β-Si₃N₄(0001) with surface group densities of 6.0 nm⁻² for NH₂ and 6.0 nm⁻² for NH, etch step (*N)2SiF2 + HCl(g) + NH3(g) → (*N)SiClF2 + *NH + NH3(g) (HCl breaking the Si-N back bond, with NH3 as the proton's relay; once the site has reacted with 1 HF; the site also has a dative bond to *NH2), 1.50 nm² surface cell by r2SCAN+rVV10 (remark: not checked against measurements; a proton is already shared or passed in the adsorbed state) -> co-adsorption energy of both molecules before reaction (negative if bound) -1.71 eV
Ge(100)-(2×1) surface with one OH and one H per dimer (all OH on the same side of the dimer row), etch step (*Ge)2(*GeH)Ge(OH) + HF(g) + HF(g) → (*Ge)2(*GeH)GeF + HF(g) + H2O(g) (HF replacing OH, with a second HF as the proton's relay), at the Ge that loses its 1.80 Å bond, starting from O at 1.80 Å and Ge at 2.44, 2.45, 2.52 Å, 1.28 nm² surface cell by r2SCAN+rVV10 (remark: not checked against measurements) -> co-adsorption energy of both molecules before reaction (negative if bound) -1.70 eV, reaction energy (from the separated reactants to the separated products) -0.27 eV, reaction energy (from the separated reactants to the adsorbed products, before desorption) -1.33 eV, desorption energy of both gaseous products 1.05 eV